Simulation summary

With DFT (r2SCAN), we obtain for an O atom (bonded to 1 In, 2 Ga and 1 Zn; 3.43 Å from the defect) at an O vacancy holding two H (charge 0; as two H on metals; the missing O was bonded to 3 Zn; nearest metals Zn at 1.6 Å, Zn at 2.1 Å, Zn at 2.3 Å, Zn at 3.1 Å and In at 3.7 Å) in amorphous InGaZnO$_{4}$ generated with a cooling rate of 270 K/ps (remark: such values missed their lab check; a learned potential made the glass) a quadrupole coupling C_Q of ¹⁷O of -4.21 MHz and a field-gradient asymmetry η of 0.64.